Computed values

crystal & symmetry & system & method & remark & result & measured \\
\hline
AgH2AlCO5 & Imma & - & HSE06@PBE & - & theoretical bandgap 4.43 eV & - \\
Sn3SiGe5C9 & P31m & +2% biaxial strain in the (0001) plane & DFT (LDA) & - & theoretical bandgap 1.39 eV & - \\
ordered Mg0.75Zn0.25O & Cmmm & uniaxial strain ε = -0.8% along [010] & PBE+D3(BJ) & - & electron effective mass 0.30 m0 & - \\
LiFeAsO4 & Pnma & in the LiFePO4 lattice & rev-vdW-DF2 & - & largest atomic spin magnetic moment 3.564 Bohr magnetons & - \\
MnFe6Co & P4/mmm & P4/mmm order with 100% unlike pairs & DFT (PBEsol) & doubtful: it includes the strain energy of another functional's geometry & energy relative to the P4/mmm ordering with 0% unlike pairs 6.445 meV atom⁻¹ & - \\
half-Heusler YPtBi & - & +1.6% strain along [001], no Poisson relaxation & PW91 & without LO-TO splitting & maximum zone-center phonon frequency (no LO-TO splitting) 151 cm^-1 & - \\
FeSi & P63/mmc & - & DFT (PBE) & - & D_calc 4.418 g/cm³; mean nearest-neighbour distance 2.283 Å; cell parameter a 3.995 Å; lattice parameter c 4.565 Å; minimum distance from Fe to any other atom 2.283 Å & FeSi (P213): density = 6.16 g/cm³ (X-ray) \\
MgZnGe2O6 & R3 & - & PET-OMAD-S (machine-learned potential) & - & C44 54.95 GPa & - \\
Ti2S2Se & - & sheet & DFT (PBE) & - & cell parameter a 3.714 Å; mean nearest-neighbour distance 2.355 Å; z_max − z_min of the atomic positions 6.662 Å & - \\
Tl6Sb5Bi & P-4m2 & - & PET-OMAD-S (machine-learned potential) & - & lowest q = 0 optical phonon frequency ν_opt (minus sign if imaginary) 20.29 cm^-1 & - \\
NiPS3 & C2/m & +1% strain along [100], no Poisson relaxation & DFT (LDA) & - & magnetic moment 0.00 μB per atom & - \\
ZrTa3Si4 & Pm & - & DFT (r2SCAN) & - & D_calc 9.865 g/cm³; mean nearest-neighbour distance 2.520 Å; cell parameter a 5.052 Å; b lattice parameter 3.788 Å; lattice parameter c 6.567 Å; conventional unit-cell parameter β 90.76 degrees & - \\